DFT results

Compound & Case & Functional & Remark & Result \\
\hline
Pca2₁ HfO2 & (001) film, -2% epitaxial strain & HSE06 on r2SCAN+rVV10 geometries & not checked against measurements & calculated E_gap 6.13 eV \\
InGaZnO4 (amorphous) & Zn atom (bonded to 3 O; to 4 O without the defect; 1.61 Å from the defect) at an O vacancy (charge 0; the missing O was bonded to 1 In and 3 Zn; nearest metals Zn at 1.6 Å, Zn at 1.8 Å, In at 1.9 Å, Zn at 2.5 Å and Ga at 3.3 Å) & HSE06 on r2SCAN geometries & such values missed their lab check; a learned potential made the glass & ⁶⁷Zn quadrupole coupling C_Q (eQV_zz/h) 28.2 MHz \\